Simulation summary

| compound | case | functional | remark | result |
|---|---|---|---|---|
| reduced-density amorphous InGaZnO4 (ρ = 5.53 g cm⁻³) | Ga atom (neighbours O at 1.79, 1.82, 1.88 and 1.90 Å; nearest metal In at 2.96 Å; 3.01 Å from the defect) at interstitial H (charge +1; as a hydroxyl; nearest metals In at 2.6 Å, Ga at 2.6 Å, In at 3.0 Å, Ga at 3.0 Å and Zn at 3.5 Å) | r2SCAN ΔSCF | not checked against measurements; a learned potential made the glass; includes a lasting rearrangement of the glass; without the cell's charged background, about 0.2 eV higher per unit of positive charge | core-electron binding energy shift ΔCEBE of Ga 2p from the Ga mean in the defect-free film -0.13 eV |
| pyridine adsorbed on amorphous SiO2 with 2.1 OSiMe3 and 2.1 OH per nm² | coverage 0.69 per nm², intact | r2SCAN+rVV10 | distant slab atoms move, so it may depend on the cell's size; one small patch, and a learned potential made the glass; the surface is metastable, as it has a lower form | deformation energy of the surface 0.28 eV; distortion energy of the adsorbate, E_dist,ads 0.01 eV; interaction energy of the deformed adsorbate and surface -1.10 eV; change in nonlocal dispersion energy on adsorption -0.38 eV |